Simulation summary

In experiments on LaGaO3 (Pnma), the density is 7.208 g/cm³ (perovskite, from unit-cell volume). At the r2SCAN level, orthorhombic LaGaO3 in Pnma shows a density of 7.21 g/cm³, an energy above competing phases of -16 meV/atom and a cohesive energy of 6.02 eV/atom.